[DFT (r2SCAN)] Y3Au2Ge4 (C2/m), (010) surface, 4.4 Å film: surface energy σ = 1.00 J/m²
[DFT (r2SCAN)] V₈Sn (I4/mmm): E_f = -0.03 eV/atom
[MS-B86bl] In₃GaBi₄ (P4̄3m), Zn substituting for Ga (Zn_Ga), 1 in 4: mean density of states in a window of roughly ±0.4 eV centred on EF = 0.434 states/eV per atom
[SCAN+rVV10] In4P3Sb (R3m), (11-20) surface, 6.4 Å film: E_vac − E_VBM = 5.24 eV
[DFT (r2SCAN)] Zr₆GeSb₂ (P6̄2m), (101̄0)-oriented surface, 6.5 Å film: average nearest-neighbor distance = 2.813 Å, extent of the slab's atomic coordinates along the surface normal = 4.561 Å, minimum interatomic distance = 2.736 Å
[DFT (PBEsol)] Au4Si, (110) film, about 8 Å thick: work function = 4.59 eV
[Stillinger-Weber (force field)] Cd₂HgSe₂Te (Imm2), (010)-oriented surface, 11.1 Å film: surface energy σ = 0.63 J/m²
[hybrid DFT (HSE06)] Ba6Sr5Mg (C2/m): calculated band gap Eg = 0.00 eV
[DFT (PBEsol)] Mg₄Ag₅Zn (P4/mmm), (110)-oriented surface, 9.2 Å film: surface energy σ = 0.98 J/m²
[hybrid DFT (HSE06)] Sc₆PtP₂Se₃ (P1̄), neutral Se vacancy (V_Se) (site 2 of 2), 36-atom cell, from the pure elements (remark: doubtful: it includes the strain energy of another functional's geometry): E_form = 4.36 eV
[DFT (PBEsol)] InGaAl2O6 (R-3), neutral In vacancy, 40-atom cell: calculated largest eigenvalue gap in the neighborhood of the Fermi level = 3.109 eV, calculated highest occupied to lowest unoccupied eigenvalue gap = 0.000 eV
[GW (G0W0@r2SCAN)] Ga₃BP₄ (Amm2), In substituting for B (In_B), 1 in 4: calculated largest eigenvalue gap in the neighborhood of the Fermi level = 1.866 eV, calculated highest occupied to lowest unoccupied eigenvalue gap = 1.866 eV
[DFT (r2SCAN)] ScAgTe₂ (R3m), neutral Sc-on-Ag antisite defect (Sc_Ag), 28-atom cell, from the pure elements: E_form = -0.69 eV
[BEEF-vdW] Pd9CuIn2 (P4/mmm), neutral Cu-on-In antisite, 24-atom cell: mean density of states in a window of roughly ±0.4 eV centred on EF = 0.886 states/eV per atom
[TM] MgGa (Cmcm), (110) surface, 11.0 Å film: work function = 3.46 eV
[mBEEF] SrPtAuSn₂, film with its surfaces parallel to the (100) planes, about 9 Å thick (on the ordered crystal's own axes) (remark: doubtful): mean density of states in a window of roughly ±0.2 eV centred on EF = 0.497 states/eV per atom
[DFT (PBEsol)] MgZnS₂ (Pna2₁), I substituting for S (I_S) (site 2 of 2), 1 in 16: cell parameter a = 6.845 Å, b-axis length = 7.915 Å, lattice parameter c = 6.423 Å, average of the 4 shortest interatomic distances from the doping site = 2.851 Å, relative variation of the volume per atom = 4.232 %
[hybrid DFT (HSE06)] V₅Ni (Cmmm), (010)-oriented surface, 18.1 Å film (remark: doubtful: it includes the strain energy of another functional's geometry): surface energy σ = 3.21 J/m²
[hybrid DFT (HSE06)] Sn₂Si₅C₂Ge₅ (P1), neutral Ge-on-Sn antisite defect (Ge_Sn) (next to 4 Ge), 28-atom cell, from the pure elements (remark: doubtful: it includes the strain energy of another functional's geometry): E_form = -0.61 eV
[hybrid DFT (HSE06)] B20 NiSi, Ti substituting for Ni (Ti_Ni), 1 in 16: substitution energy = -0.40 eV
[rVV10] NbW4S8Se2 (Cm), neutral W vacancy (next to 4 S and 2 Se), 30-atom cell: mean density of states in a window of roughly ±0.4 eV centred on EF = 0.390 states/eV per atom
[DFT (r2SCAN)] HfNi₉Si₂ (P4/mmm), neutral Ni vacancy (V_Ni) (site 2 of 4), 48-atom cell: mean density of states in a window of roughly ±0.4 eV centred on EF = 0.545 states/eV per atom
[hybrid DFT (HSE06)] La₅CoSn (P4/mmm), neutral Co-on-Sn antisite defect (Co_Sn), 28-atom cell: mean density of states in a window of roughly ±0.4 eV centred on EF = 0.895 states/eV per atom
[r2SCAN+SOC] Ga₂Al₃As₄Sb (Imm2): calculated band gap Eg = 1.03 eV
[DFT (r2SCAN)] Ba₂Cu₃Se₂O₂ (I4/mmm): elastic stiffness constant C33 = 88.48 GPa, elastic stiffness constant C44 = 34.42 GPa, VRH Poisson's ratio = 0.271, longitudinal wave velocity of the polycrystalline aggregate = 4.249 km/s, isotropic aggregate VS = 2.382 km/s, Debye characteristic temperature from elastic data = 298.5 K
[DFT (LDA)] In4GaAl2N7 (Cm), neutral In vacancy (site 4 of 4), 28-atom cell: calculated highest occupied to lowest unoccupied eigenvalue gap = 0.026 eV
[MS1] BaCoSi₂ (Pmmn), Y substituting for Ba (Y_Ba), 1 in 8 (remark: doubtful: it includes the strain energy of another functional's geometry): substitution energy = -0.37 eV
[hybrid DFT (HSE06)] MgPd₄In₃ (I4/mmm), Cd substituting for Mg (Cd_Mg), 1 in 4: mean density of states in a window of roughly ±0.4 eV centred on EF = 0.276 states/eV per atom
[hybrid DFT (HSE06)] CaCoAsO₄F (C2/c), neutral Ca vacancy (V_Ca), 32-atom cell (remark: doubtful): calculated largest eigenvalue gap in the neighborhood of the Fermi level = 0.864 eV
[DFT (PBEsol)] Zr₃TaW₈ (P3m1): mean density of states in a window of roughly ±0.4 eV centred on EF = 0.564 states/eV per atom, G_Hill = 87.83 GPa, Hill-averaged Young's modulus = 234.4 GPa, max. Γ phonon freq. (computed cell) = 264.0 cm⁻¹, mixing energy relative to TaW₂ and ZrW₂ in the P63/mmc structure = -7.236 meV atom⁻¹, VRH Poisson's ratio = 0.335
[SevenNet-0 (machine-learned potential)] Li₂O (P4₂/mnm), (101)-oriented surface, 10.0 Å film: surface energy σ = 0.69 J/m²
[r2SCAN+D3(BJ)-ATM] CaMg₆Zn₆ (P6/mmm): E_f = -0.14 eV/atom